Calculated properties

Calculations on the reaction Al(CH3CH(CH2)CH3)3(g) + Ru(CO)5(g) → RuAl(s) + 3 CH3C(CH2)CH3(g) + 5 CO(g) + 3/2 H2(g) with rev-vdW-DF2 (remark: this method missed its lab check, putting depositions too far uphill) yield a reaction energy from total electronic energies of 4.24 eV, a ΔG at 200 °C with each gas at 1 bar of -1.55 eV, a ΔG at 300 °C with each gas at 1 bar of -2.61 eV and a ΔG at 400 °C with each gas at 1 bar of -3.66 eV. Calculations on a C atom (bonded to H and 2 C, and to 2 Ta of the surface; C-C 1.45 to 1.50 Å, C-surface Ta 2.35 to 2.42 Å) of intact adsorbed pyridine on Ta(110) (clean surface) (coverage 0.81 × 10¹⁴ cm⁻²) with PBEsol ΔSCF on r2SCAN+rVV10 geometries (remark: its lab check passed, but had no case like this) yield a C 1s binding energy (referenced to the Fermi level, calibrated to one measured line) of 284.67 eV. With r2SCAN+rVV10 on rev-vdW-DF2 geometries, we obtain for an ordered monolayer of the carboxylic acid C19H38O2 (R-COOH → RCOO* + H*, R = octadecyl, H* on a surface anion) on unmodified RuO2 (110) surface (remark: this kind of calculation missed its lab check; r2SCAN+rVV10's magnetism here may be an artefact; at one density or more, not every molecule is bonded to the surface; at one density or more, protons moved, so the layer isn't quite the equation's product; at one density or more, without spin, though the layer may be magnetic) an optimal packing density among 2.55, 3.4 and 5.1 (lowest energy per molecule) of 2.55 molecules/nm². Calculations on an O atom (bonded to 3 Ga; 3.96 Å from the defect) at an O vacancy (charge +2; the missing O was bonded to 3 Ga; nearest metals Ga at 1.6 Å, Ga at 2.1 Å, Ga at 2.2 Å, Ga at 3.1 Å and Ga at 3.3 Å) in amorphous Ga2O3 (a-Ga2O3) with r2SCAN meta-GGA (remark: not checked against measurements; a learned potential made the glass; includes a lasting rearrangement of the glass; without the cell's charged background, about 0.2 eV higher per unit of positive charge; with the core hole its sign may differ) yield an initial-state chemical shift of the O 1s binding energy from its mean in the defect-free film of 0.08 eV and an initial-state ΔBE(O 1s) vs. the same atom without the defect of -0.17 eV. With DFT (PBEsol), we obtain for orthorhombic SnCu3 [Pmmn, no. 59] (D0ₐ-type (b < c < a), shear on the (010) plane in the [001] direction, all other stresses relaxed to zero) a true shear stress at a shear strain of 1.4% of 0.81 GPa, a true shear stress at a shear strain of 3.5% of 1.92 GPa, a true shear stress at a shear strain of 7% of 3.54 GPa, a true shear stress at a shear strain of 8.8% of 4.21 GPa, a true shear stress at a shear strain of 10.5% of 4.72 GPa and a true shear stress at a shear strain of 12.2% of 4.86 GPa. With r2SCAN-D4//ωB97X-D3(BJ), we obtain for the gas-phase dissociative ionization e⁻ + LaCl3(py) → LaCl3 + pyridine⁺ + 2 e⁻ (py: pyridine) (remark: not checked against measurements) an Eth (thermochemical, 0 K) of 10.16 eV. With PBEsol on HSE06 geometries, we obtain for an O vacancy (charge 0; 6.8 Å into the amorphous In3GaZn2O8 from the interface; nearest its centre are O at 1.5 Å, Zn at 1.6 Å and Zn at 2.0 Å) in a stack of amorphous Al2O3 on amorphous In3GaZn2O8 (remark: atoms' shifts narrowly missed their lab check; one small model of the interface; includes a wider rearrangement of the stack; atoms move off their sites) a defect-induced initial-state In 3d CLS of a single atom at 3.3 Å from the centre of the defect of 0.03 eV, a defect-induced initial-state O 1s CLS of a single atom at 3.4 Å from the centre of the defect of 0.02 eV, a defect-induced initial-state Zn 2p CLS of a single atom at 3.6 Å from the centre of the defect of -0.08 eV, a defect-induced initial-state Ga 2p CLS of a single atom at 3.8 Å from the centre of the defect of -0.15 eV and a defect-induced initial-state O 1s CLS of a single atom at 3.8 Å from the centre of the defect of -0.10 eV. Calculations on the removal of one surface atom as GeI2(g) on I adsorbed on clean Ge(100)-p(2×2) with tilted dimers, 1.6 atoms/nm² (lateral cell area of 1.28 nm²) with RPBE//r2SCAN+rVV10 (remark: not checked against measurements; an upper bound) yield an energy required for removal at the least strongly held site found, any ligands being taken from the surface of 2.39 eV. With HSE06 hybrid DFT, we obtain for Sc on Al's site next to Ti on Al's site in wurtzite AlN [P63mc] (in its lowest form at each charge) (remark: not checked against measurements) a (+/0) defect level above the top of the valence band of 3.53 eV, a pressure coefficient of the (+1/0) charge transition level with respect to the valence band edge of 12 meV/GPa and a linear pressure coefficient of E_CBM − ε(+1/0) of 32 meV/GPa. Calculations on a short-circuited capacitor of tetragonal P4mm PbTiO3 (001) between a SrO-terminated SrRuO3(001) bottom electrode and an Ir(001) top electrode (17-cation-plane film with TiO2 terminations, cubic-perovskite SrRuO3 and fcc Ir matched to the film in-plane lattice, sharp interfaces, single domain, P pointing toward the bottom interface) with TASK on r2SCAN+rVV10 geometries (remark: the same calculation in HSE06 missed its lab check; carriers spilled into the film in r2SCAN+rVV10, so barriers and fields reflect a pinned band edge, not the interface) yield an electron Schottky barrier height with polarization pointing away from the interface of 0.72 eV, an n-type Schottky barrier with polarisation pointing towards the interface of -0.40 eV, a p-type Schottky barrier with polarisation pointing away from the interface of 1.79 eV and a p-type SBH (polarization into the interface) of 2.92 eV. Calculations on a rocksalt (RS) GaN supercell with 18.8 substitutional Ca atoms per 100 cation sites and 6.25 compensating vacancies per 100 N sites (cell and ions relaxed to zero stress, single Ga39Ca9N45 SQS cell) with r2SCAN+rVV10 yield an effective coordination number of Ga of 4.4, a mean bond length at Ga sites of 2.030 Å, an effective coordination number of Ca of 5.5, a mean bond length at Ca sites of 2.419 Å, an effective coordination number of N of 4.2 and a mean bond length at N sites of 2.051 Å. With LAK on r2SCAN geometries, we obtain for an In atom (bonded to 4 O and 1 H; to 6 O without the defect; 1.82 Å from the defect) at an O vacancy with one H 3.4 Å away (charge -1; as H on metal; the missing O was bonded to 3 In and 1 Zn; the metals nearest to the vacant site are Ga at 1.6 Å, In at 1.7 Å, In at 2.4 Å, Zn at 3.0 Å and In at 3.6 Å) in amorphous In-Ga-Zn oxide (In:Ga:Zn = 2:1:1) (remark: such values missed their lab check, which had only other elements; a learned potential made the glass; metals trap two of the electrons, and in HSE06 such forms are almost never as stable as charge +1) a ¹¹⁵In nuclear quadrupole coupling constant (C_Q) of -136 MHz. With HSE06 on r2SCAN geometries, we obtain for a Ga atom (neighbours O at 1.82, 1.82 and 1.88 Å; H at 1.62 Å; nearest metal Zn at 2.85 Å; 1.62 Å from the defect) at an O vacancy holding one H (charge +1; as H on metal; the missing O was bonded to 1 Ga and 3 Zn; nearest metals Ga at 1.7 Å, Zn at 2.0 Å, Zn at 2.1 Å, Zn at 2.6 Å and Zn at 3.4 Å) in non-crystalline In–Ga–Zn oxide with [In]:[Ga]:[Zn] = 1:3:6 (remark: such values missed their lab check; a learned potential made the glass) a ⁷¹Ga quadrupole coupling constant (C_Q) of 10.4 MHz and a quadrupolar asymmetry of 0.28. With PBEsol on r2SCAN geometries, we obtain for Ga at an Ti site in a-Ru50Ti50 (unweighted average over sites) (remark: not checked against measurements; a learned potential made the glass; only 1 site gave a value; sites were chosen for an easy hop of the host's atom) an energy gained on bringing a Ti vacancy from far away to a neighbouring site of 0.11 eV and a hopping barrier to a neighbouring vacant Ti site of 0.95 eV. Calculations on the transition state of the gas-phase abstraction Pt(CH3)2(cod) + NH2 → Pt(cyclo[CH2CH2CHCHCH2CHCHCH])(CH3)2 + NH3 (doublet path; cod: 1,5-cyclooctadiene) with ωB97X-D3(BJ) yield a bond-breaking C···H distance of 1.25 Å, a Mayer bond order of the scissile carbon–hydrogen bond of 0.59, a forming N–H bond length of 1.36 Å and a Mayer bond order of the forming N-H bond of 0.46. Calculations on an oxygen–yttrium divacancy in cubic yttria (charge -2, spin 1/2, on the Y site with 6 O at a mean 2.28 Å, about C1 symmetry, nucleus: Y with 5 O at 2.11 to 2.34 Å, 3.7 Å from the atom with the most spin) with HSE06 hybrid DFT yield a N↑ − N↓ in the atom's Voronoi cell of 0.135 electrons, an integrated s spin density inside the atomic PAW sphere of 0.006 electrons, a PAW-sphere p spin population of the atom of 0.025 electrons, a Nd↑ − Nd↓ in the atom's PAW sphere of 0.033 electrons and a f component of the site's PAW-sphere spin magnetisation of 0.003 electrons.